HSE06 predicts that the Hg3SSe2 (010) surface (No. 9) (12.8 Å film) has a calculated band gap of 0.99 eV. HSE06 gives the (10-10) surface of Sc3PtZn3Si2 (P-62m) (22.5 Å film) a calculated band gap of 0.00 eV. GAM gives Cd2MgTe3 (No. 36) a calculated band gap of 1.30 eV. HSE06 predicts that a (100)-cut slab of CuAgCaSi2 (about 8 Å thick, with Pd for the outermost Ag) has a calculated band gap of 0.00 eV.